DFT results

Crystal, Symmetry, System, Theory, Remark, Result
Cu3NiTeSe3, "R3m, no. 160", -, revTPSS, doubtful: it includes the strain energy of another functional's geometry, ΔE_mix vs. P-43m Cu3NiTe4 and P-43m Cu3NiSe4 -7.276 meV per atom
wurtzstannite Cu2ZnSnS4, -, "tantalum on the tin site, 1 of 4 replaced", LDA, "doubtful: the moment doesn't fit the electron count, so bands are partly filled on this k-mesh", total spin moment per cell 0.797 Bohr magnetons; maximum site-projected spin moment 0.468 Bohr magnetons
Cu2ZnSnSeTe3(010), "Cm, no. 8", 8.5 Å slab, PBEsol, -, EA 3.71 eV
MoPt2Ag, P4/mmm, "(110) surface, 7.9 Å film", HSE06, -, calculated band gap Eg 0.00 eV